First-principles data

Cd<sub>2</sub>HgZnS<sub>4</sub> (space group Pm, no. 6) (+1.5% biaxial strain in the (001) plane) was studied in GLLB-SC, where its electron effective mass m* equals 0.14 m0.